First-principles data

r2SCAN ΔSCF on r2SCAN+rVV10 geometries gives a surface Ti atom (bonded to 2 F and 4 O, and to O of the adsorbate; 1.5 Å below the adsorbate-free surface's top heavy atom) beside intact adsorbed HCOOH on fluorinated anatase TiO2(101), with 5.2 terminal F and 5.2 bridging F per nm² (areal coverage of 0.86 per square nanometer) (remark: its lab check passed, but had no case like this; less sure for a transition metal in a compound) a Ti 2p3/2 relative binding energy (substrate line set to zero) of 0.74 eV, a Ti 2p3/2 initial-state shift vs. the substrate line of 0.48 eV and a final-state term of ΔE_B(Ti 2p3/2) relative to the substrate peak of 0.26 eV.